DFT results

Sc3Al (P63/mmc) by r2SCAN, for the best-conducting or the mean polarisation (remark: above a zero of ε1 at 0.62 eV that is too damped to count) => energy of the lowest plasmon for the best-conducting or the mean polarisation 13.86 eV
Ti4V3 (P21/m) by r²SCAN => volume 16.2 Å³/atom
ordered Mg0.5Cd0.5Te (I-42d), temperature: 600, bands: hse06, carriers: electrons, doping: 19 by AMSET without the carriers' screening of phonons (r2SCAN's bands fitted to HSE06's, with spin-orbit coupling) => mobility of electrons at 600 K by AMSET 103 cm²/(V s), mobility of electrons at 600 K by AMSET along the second-best axis 102 cm²/(V s), share of polar phonons in the pure crystal's scattering of electrons at 600 K 96 %, rate at which polar phonons scatter electrons in the pure crystal at 600 K 95.1 per ps, mobility with 10¹⁹ electrons per cm³ at 600 K by AMSET 80 cm²/(V s), conductivity with 10¹⁹ electrons per cm³ at 600 K by AMSET 127 S/cm
Ti3ZnN (Cmcm) by r2SCAN+rVV10 => calculated band gap 0.00 eV
Sc4IrIn3 (P4/mmm) by r²SCAN (remark: the magnetic order is undecided) => largest atomic moment 0.40 μB, magnetisation 0.00 T, size of the spin polarisation at Fermi level 0.00 %, lead of parallel spins over the best other order -2 meV per magnetic atom
rhombohedral Bi2Te3 by phonons at Γ and the response to a field (r2SCAN+D4) => static permittivity, as AMSET was given it 73.4, polar phonon's effective energy 16 meV
Cu2ZnSiTeS3 (Cm) by HSE06 (remark: with a line 94% as strong at 498 cm⁻¹) => frequency of the strongest infrared line in HSE06 464 cm⁻¹
AsPO5 (P212121) by G0W0@r2SCAN => calculated excess of the least direct gap over the band gap by G0W0, before the exciton 0.02 eV
CsMgVF6 (Imma) by r2SCAN+U => bulk modulus 57 GPa
Sc3GaN2 (P63/mmc) by r²SCAN => spread of the superconducting gap over the Fermi surface in r2SCAN, with any correction for spin-orbit coupling 201 %, London penetration depth without defects 72.3 nm, coherence length without defects in r2SCAN, with any correction for spin-orbit coupling 54 nm, product of λ and the phonons' mean square energy in r2SCAN, with any correction for spin-orbit coupling 365 meV², logarithmic mean energy of the phonons that couple in r2SCAN, with any correction for spin-orbit coupling 6.6 meV
MgBe2Se3 (Cc) by Boltzmann equation in the hybrid HSE06 => share of the lattice thermal conductivity that is tunnelling between modes at 300 K by the Boltzmann equation in HSE06 0.88 %, ratio of the lattice thermal conductivity in HSE06 at 300 K in the best direction to that in the worst 1.05, lattice thermal conductivity in HSE06 at 300 K in the worst direction 19.4 W/(m K), mean width of the phonons, as a share of their frequency, in HSE06 at 300 K 0.5 %, mean lattice thermal conductivity at 300 K by the Boltzmann equation in HSE06 19.74 W/(m K)
SrTa2O6 (Pnma) by HSE06 => calculated band gap 4.82 eV; vs measured: band gap 4.4 eV (orthorhombic)
La2C2Se(201) surface (C2/c) by r²SCAN => surface energy 0.80 J/m2
Ce3Th4O14 (C2/m) by HSE06 => calculated band gap 3.47 eV
RbTl3O5 (Pnma) by r2SCANh => net magnetic moment 0.00 μB/atom
ordered Sc1.5In0.5N (P63/mmc) by isotropic Eliashberg theory in r2SCAN => superconducting temperature by isotropic Eliashberg theory 0.0 K
half-Heusler TiPdSn by Boltzmann equation in r2SCAN => ratio of the best direction's lattice thermal conductivity to the worst's at 300 K by the Boltzmann equation in r2SCAN 1.00, lattice thermal conductivity in its worst direction at 300 K by the Boltzmann equation in r2SCAN 14.55 W/(m K), mean width of the phonons, as a share of their frequency, in r2SCAN at 300 K 0.6 %, mean lattice thermal conductivity at 300 K by the Boltzmann equation in r2SCAN 14.55 W/(m K)
Hf5Si3 (P63/mcm) by r²SCAN => density 11.06 g/cm³, energy above competing phases 38 meV/atom, cohesive energy 6.51 eV/atom, states at Fermi level 0.36 per eV per atom; vs measured: density 10.8 g/cm³ (D8_8 hexagonal, calculated from lattice constants)
La2CdIn5 (I4/mmm) by r2SCAN+rVV10 => shear modulus 37 GPa, Young's modulus 92 GPa
CuBS2 (I-42d), bands: hse06, direction: fastest, kelvin: 300, field: 100, length: 50, screening: 0.039 by ensemble Monte Carlo (on r2SCAN's valleys corrected by HSE06, with an input set by hand) (remark: with an input chosen by hand) => electron mobility along the field by Monte Carlo 530 cm²/(V s)
Th3P4-type La3S4 by r2SCAN with the coupling to phonons => Sommerfeld coefficient γ in r2SCAN, with any correction for spin-orbit coupling 49.05 mJ/(mol K²)
Pd4Cu3Al2 (P-3m1) by r²SCAN => volume 13.4 Å³/atom
monoclinic HfO2 by r2SCAN, quasi-harmonic to first order => mean linear thermal expansion at 300 K by r2SCAN 5.9 10⁻⁶/K, mean linear thermal expansion from 300 to 1000 K by r2SCAN 7.1 10⁻⁶/K, mean Grüneisen parameter at 300 K by r2SCAN 1.33, thermal pressure coefficient at 300 K by r2SCAN 3.60 MPa/K; vs measured: linear thermal expansion coefficient 6.5 10⁻⁶/K (monoclinic, 273 to 673 K)
Pb3O4 (Pbam) by r²SCAN => density 9.55 g/cm³, energy above competing phases 35 meV/atom, cohesive energy 3.96 eV/atom; vs measured: Pb3O4 (minium, P42/mbc): density 9.1 g/cm³ (given as specific gravity); Pb3O4 (tetragonal, P42/mbc): cohesive energy 3.3927 eV per atom (0 K)